Calculated properties

When Zr3Ir on AlGaN2(000-1) is calculated with r2SCAN with HSE06 band edges (remark: this method failed its lab check), the Schottky barrier Φn is 2.16 eV and the Schottky barrier Φp is 2.02 eV. We ran r2SCAN+rVV10 with HSE06 band edges on Pm-3m LaCd(100) on P-31m CaSb2O6(10-11) (remark: this method failed a lab check: a barrier's change between two metals on one substrate) and found that its Schottky barrier Φn is 0.28 eV and its Schottky barrier Φp is 4.53 eV. We ran r2SCAN with HSE06 band edges on TaIr3 on AlAs(001) (remark: this method failed its lab check) and found that its Schottky barrier Φn is 0.91 eV and its Schottky barrier Φp is 1.09 eV. When the interface between Tl(0001) and YAlO3(001) is calculated with r2SCAN+rVV10 with HSE06 band edges, the Schottky barrier Φn is 3.23 eV. When a tetragonal Hf3Si2(100)/tetragonal ZrO2(001) stack is calculated with r2SCAN+rVV10 with HSE06 band edges (remark: this method failed a lab check: a barrier's change between two metals on one substrate), the Schottky barrier Φn is 1.19 eV and the Schottky barrier Φp is 4.50 eV. When Pd/GaN junction, Pd(001) on GaN(0001), with Te_N at the interface (1.42·10¹⁴ at./cm²) is calculated with DFT (r2SCAN) (remark: the cell has a built-in field; an idealized interface; this method failed its lab check on Si and Ge), the Schottky barrier height for electrons, φBn is 1.10 eV and the Schottky barrier height to p-type material, φBp is 1.25 eV. We ran r2SCAN with HSE06 band edges on an ErSb contact on AlGaN2(0001) (remark: this method failed its lab check; 4f levels left out) and found that its Schottky barrier Φn is 1.23 eV and its Schottky barrier Φp is 2.96 eV. We ran r2SCAN+rVV10 with HSE06 band edges on a cubic BaMoO3(100)/trirutile ZnSb2O6(100) stack (remark: this method failed a lab check: a barrier's change between two metals on one substrate) and found that its Schottky barrier Φn is -0.59 eV and its Schottky barrier Φp is 3.40 eV. We ran r2SCAN+rVV10 with HSE06 band edges on a cubic NiAl(110)/tetragonal AlInAs2(100) [zincblende (110)] stack (remark: this method failed a lab check: a barrier's change between two metals on one substrate) and found that its Schottky barrier Φn is 0.42 eV and its Schottky barrier Φp is 0.97 eV. When a WB contact on AlN(10-10) is calculated with r2SCAN with HSE06 band edges (remark: this method failed its lab check), the Schottky barrier Φn is 2.72 eV and the Schottky barrier Φp is 2.89 eV. When a cubic ZrMo2(110)/tetragonal HgCdTe2(100) [zincblende (110)] stack is calculated with r2SCAN+rVV10 with HSE06 band edges (remark: this method failed a lab check: a barrier's change between two metals on one substrate), the Schottky barrier Φn is -0.41 eV and the Schottky barrier Φp is 0.84 eV. We ran r2SCAN+rVV10 with HSE06 band edges on a hexagonal SrAg5(0001)/trigonal GeO2(10-10) stack (remark: this method failed a lab check: a barrier's change between two metals on one substrate) and found that its Schottky barrier Φn is 1.72 eV and its Schottky barrier Φp is 3.71 eV. When Be2Fe on SiGe(001) is calculated with r2SCAN with HSE06 band edges (remark: this method failed its lab check), the Schottky barrier Φn is 0.62 eV and the Schottky barrier Φp is 0.42 eV. We ran r2SCAN with HSE06 band edges on a Pt3Ga contact on GaN(0001) (remark: this method failed its lab check) and found that its Schottky barrier Φn is 1.53 eV and its Schottky barrier Φp is 1.62 eV. When a cubic ErSb(100)/cubic ZnGa2O4(100) stack is calculated with r2SCAN+rVV10 with HSE06 band edges (remark: this method failed a lab check: a barrier's change between two metals on one substrate; 4f levels left out), the Schottky barrier Φn is 0.39 eV and the Schottky barrier Φp is 4.03 eV. We ran r2SCAN+rVV10 with HSE06 band edges on a RuO2(110) contact to 1L MoTe2 (remark: this method failed a lab check: a barrier's change between two contacts, against spectra) and found that its Schottky barrier Φn is 1.061 eV and its Schottky barrier Φp is 0.314 eV. When the GaN–amorphous Ga0.9Be0.1O1.45 interface is calculated with r2SCAN with hybrid band edges (remark: a learned potential made the glass; this method failed a lab check: barrier for electrons), the conduction-band offset ΔEc (insulator relative to the semiconductor) is 0.60 eV. We ran r2SCAN+rVV10 with HSE06 band edges on a cubic YPt3(110)/ferroelectric orthorhombic HfO2(110) stack (remark: this method failed a lab check: a barrier's change between two metals on one substrate) and found that its Schottky barrier Φn is 2.95 eV and its Schottky barrier Φp is 3.09 eV. We ran r2SCAN+rVV10 with HSE06 band edges on the interface between Cu(001) and BaSO4(001) and found that its Schottky barrier Φn is 3.82 eV. We ran r2SCAN+rVV10 with HSE06 band edges on a tetragonal ZrSiSe(001)/cubic CsBr(110) stack (remark: this method failed a lab check: a barrier's change between two metals on one substrate) and found that its Schottky barrier Φn is 3.99 eV and its Schottky barrier Φp is 1.57 eV. We ran r2SCAN with HSE06 band edges on a VPt contact on 4H-SiC(000-1) (remark: this method failed its lab check) and found that its Schottky barrier Φn is 1.14 eV and its Schottky barrier Φp is 2.00 eV. When the interface between Co(0001) and YTaO4(010) is calculated with r2SCAN+rVV10 with HSE06 band edges, the Schottky barrier Φn is 1.19 eV. When ScIr on AlGaN2(000-1) is calculated with r2SCAN with HSE06 band edges (remark: this method failed its lab check), the Schottky barrier Φn is 1.22 eV and the Schottky barrier Φp is 2.96 eV. Measurements on Ru on GaN find a Schottky barrier for electrons of 1.04 eV (n-type, Pt/Ru bilayer contact, C-V). When a Ru contact on GaN(10-10) is calculated with r2SCAN with HSE06 band edges (remark: this method failed its lab check), the Schottky barrier Φn is 1.32 eV and the Schottky barrier Φp is 1.83 eV.